an individual Cu adatom on top of the second pseudomorphic Cu layer on Ru(0001) was studied in transition-state theory on r2SCAN+rVV10 (remark: not checked against measurements; the added element's arrangement is assumed; only a scale, as the barrier is under 3 kT), where its hopping rate per path in the easiest direction at 25 °C equals 5.6e+11 s⁻¹, its hopping rate per path in the easiest direction at 100 °C equals 7.4e+11 s⁻¹, its hopping rate per path in the easiest direction at 250 °C equals 1e+12 s⁻¹ and its hopping rate per path in the easiest direction at 400 °C equals 1.2e+12 s⁻¹.

a single Co adatom on the Co(0001) surface was studied in transition-state theory on RPBE (remark: the same calculation in r2SCAN+rVV10 missed its lab check on barriers), where its hopping rate per path in the easiest direction at 25 °C equals 1.7e+10 s⁻¹ and its hopping rate per path in the easiest direction at 100 °C equals 4.6e+10 s⁻¹.